An N atom (in H6NSi2; bonded to 2 Si, and to Hf of the surface) of reacted trisilylamine (split into SiH3 (on O) and H6NSi2 (on Hf)) on HfO₂(1̄11) (monoclinic, clean surface) (adsorbed at a surface density of 0.76 × 10¹⁴ per cm²) was studied in r2SCAN on r2SCAN+rVV10 geometries (remark: other products may be lower), where its Bader charge of N (ground state) equals -2.15 e, its Bader charge of N (with the core hole, counting its charge) equals -1.64 e and its adsorbate's gain of Bader electrons with the core hole (which overstates the charge transfer) equals 0.25. Within r2SCAN, a Pb-for-Si substitution (Pb_Si) in beta-silicon nitride (charge 0, atom: N with 2 Si at 1.69 Å and 1 Pb at 2.06 Å, 2.1 Å from the defect) is found to have a Bader charge of N (ground state) of -2.04 e and a change in the Bader charge of N (from the perfect crystal) of 0.27 e. Within r2SCAN, a vacant N site (Va_N) in wurtzite aluminum nitride (in the q = -1 charge state) (remark: the ground state's spin is unsure; leaves out electrons in basins with no nucleus) is found to have a Bader charge of N (mean over 5 atoms 3.2 Å from the defect's centre) of -2.42 e, a Bader charge of N (one atom 3.3 Å from the defect's centre) of -2.43 e and a Bader charge of Al (one atom 4.8 Å from the defect's centre) of 2.40 e. Within r2SCAN on r2SCAN+rVV10 geometries, an N atom (in C4H12HfN2; bonded to 2 C and Hf; one of 2 alike) of the adsorbed product of the step O-H* + O-Hf(NMe2)3* → (O)2Hf(NMe2)2* + HNMe2 (earlier: Hf(NMe2)4 binds at O-H and loses NMe2 as HNMe2) on hydroxylated hexagonal La2O3(0001), with 10.0 OH per nm² (coverage 0.83 per nm²) (remark: one of several forms of this termination; the surface is metastable, as it has a lower form; the product may have lower forms; a little less sure, as it converged slowly) is found to have a Bader charge of N (with the core hole, counting its charge) of -1.21 e and an adsorbate's gain of Bader electrons with the core hole (which overstates the charge transfer) of 0.20. The B–N complex (B_Ga–Nᵢ) in alpha-gallium(III) nitride (charge -1, atom: N with 1 B at 1.44 Å, 1 N at 1.47 Å and 1 Ga at 2.00 Å, part of the defect) was studied in r2SCAN, where its Bader charge of N (ground state) equals -1.35 e and its change in the Bader charge of N (from the perfect crystal) equals 0.26 e. Within r2SCAN on r2SCAN+rVV10 geometries, a surface N atom (bonded to 2 H and 2 Si; donating an H bond to N, donating an H bond to O; 2.1 Å below the adsorbate-free surface's top heavy atom) beside reacted hexafluoroacetylacetone (enol) (split into C5HF6O2 (with no bond to the surface) and H (on N)) on amorphous Si2N2O with 1.7 NH2, 3.4 OH and 3.4 NH per nm² (adsorbed at a surface density of 0.85 × 10¹⁴ per cm²) (remark: one small patch, and a learned potential made the glass; the surface is metastable, as it has a lower form; other products may be lower) is found to have a Bader charge of N (ground state) of -1.88 e and a Bader charge of N (with the core hole, counting its charge) of -1.59 e. an extra N atom in amorphous W2N (in one cell, at the highest saddle of the easiest endless path, with nearby atoms W 1.91, W 1.92, W 2.00 Å away) was studied in r2SCAN (remark: a learned potential made the glass), where its Bader charge of N equals -1.38 e, its rough partial volume of N equals 9.3 Å³ and its largest displacement of a host atom (one of N) equals 1.29 Å. Within r2SCAN on r2SCAN+rVV10 geometries, an N atom (in C4H12NSi; bonded to 2 C and Si, and to Si of the surface) of reacted SiH3(NEt2) (split into C4H12NSi (on Co and Si) and H (on Co and Si)) on bare CoSi2(111), ending in a Si-Co-Si trilayer (coverage 0.91 per nm²) (remark: other products may be lower) is found to have a Bader charge of N (ground state) of -1.60 e, a Bader charge of N (with the core hole, counting its charge) of -1.38 e and an adsorbate's gain of Bader electrons with the core hole (which overstates the charge transfer) of 0.53. Within r2SCAN on r2SCAN+rVV10 geometries, an N atom (bonded to 2 C and Hf; one of 2 alike) of intact adsorbed Hf(NEtMe)4 on dried non-crystalline SiO₂ with strained, surface-exposed Si and free OH at an areal density of 1.4 nm⁻² (adsorbed at a surface density of 0.69 × 10¹⁴ per cm²) (remark: one small patch, and a learned potential made the glass; the surface is metastable, as it has a lower form; at best metastable, as a reacted form is lower) is found to have a Bader charge of N (ground state) of -1.28 e, a Bader charge of N (with the core hole, counting its charge) of -1.20 e, an adsorbate's gain of Bader electrons with the core hole (which overstates the charge transfer) of 0.10 and a range of the initial-state N 1s shifts over the like atoms (highest less lowest) of 0.12 eV. An N atom (in C6H18N3Zr; bonded to 2 C and Zr, and to Zr of the surface; one of 2 alike) of the adsorbed product of the step O-H* + Zr(NMe2)4 → O-Zr(NMe2)3* + HNMe2 on hydroxylated monoclinic ZrO2(-111), with 4.5 bridging OH per nm² (coverage 0.75 per nm²) was studied in r2SCAN on r2SCAN+rVV10 geometries (remark: the product may have lower forms), where its Bader charge of N (ground state) equals -1.31 e, its Bader charge of N (with the core hole, counting its charge) equals -1.22 e, its adsorbate's gain of Bader electrons with the core hole (which overstates the charge transfer) equals 0.22 and its range of the initial-state N 1s shifts over the like atoms (highest less lowest) equals 0.16 eV. An N atom (in C6H6N; bonded to H and C, and to 2 Mo of the surface) of the adsorbed product of the step aniline → NHPh* + H* (aniline dissociates at a bond to H) on bare Mo(110) (coverage 0.89 per nm²) was studied in r2SCAN on r2SCAN+rVV10 geometries (remark: the product may have lower forms), where its Bader charge of N (ground state) equals -1.32 e, its Bader charge of N (with the core hole, counting its charge) equals -1.28 e and its adsorbate's gain of Bader electrons with the core hole (which overstates the charge transfer) equals 0.71. Within r2SCAN, Mg on B's site in h-BN (P63/mmc) (at the measured lattice, charge -1, atom: N with 3 B at 1.47 Å and 1 Mg at 2.23 Å, 2.2 Å from the defect) is found to have a Bader charge of N (ground state) of -2.27 e and a change in the Bader charge of N (from the perfect crystal) of -0.05 e. Within r2SCAN on r2SCAN+rVV10 geometries, an N atom (in C6H18N3Sn; bonded to 2 C and Sn) of reacted Sn(NMe2)4 (split into C6H18N3Sn (on Ti) and C2H6N (on Ti)) on TiN(100) (clean surface) (adsorbed at a surface density of 0.86 × 10¹⁴ per cm²) (remark: other products may be lower) is found to have a Bader charge of N (ground state) of -1.30 e. An N atom (bonded to 2 C) of intact adsorbed 1,2,4-triazole on Ru(0001) with a quarter monolayer of atomic oxygen adsorbed at hcp hollows in a (2×2) arrangement (adsorbed at a surface density of 0.99 × 10¹⁴ per cm²) was studied in r2SCAN on r2SCAN+rVV10 geometries, where its Bader charge of N (ground state) equals -1.24 e, its Bader charge of N (with the core hole, counting its charge) equals -1.15 e and its adsorbate's gain of Bader electrons with the core hole (which overstates the charge transfer) equals 0.55. An N atom (in C2H6NSi; bonded to 2 C and Si) of reacted SiH3(NMe2) (split into C2H6NSi (on Ir) and 3 × H (on Ir)) on Ir(111) (clean surface) (adsorbed at a surface density of 0.98 × 10¹⁴ per cm²) was studied in r2SCAN on r2SCAN+rVV10 geometries (remark: other products may be lower), where its Bader charge of N (ground state) equals -1.59 e, its Bader charge of N (with the core hole, counting its charge) equals -1.35 e and its adsorbate's gain of Bader electrons with the core hole (which overstates the charge transfer) equals 0.70. Within r2SCAN, an N atom (bonded to 6 Ta at 2.12 to 2.40 Å; 2.2 Å into the electrode from the electrode's outer plane) in a stack of monoclinic HfO₂(001) sandwiched between TaN(001) electrodes (remark: one small model of the interface; the stack has a lower, rebuilt form) is found to have a Bader charge of N (ground state) of -1.78 e.